compound	case	method	remark	EB(F 1s) (adsorbate-free surface E_vac = 0, calibrated to one experimental line) [eV]
amorphous HfO2 with 6.7 F per nm²	F atom (bonded to Hf of the surface) of intact adsorbed ClF3, coverage 0.84 per nm²	r²SCAN ΔSCF on r²SCAN+rVV10 geometries	its lab check passed, but had no case like this; one small patch, and a learned potential made the glass; the surface is metastable, as it has a lower form; partly dissociated, with a bond stretched by over 18%; at best metastable, as a reacted form is lower	689.62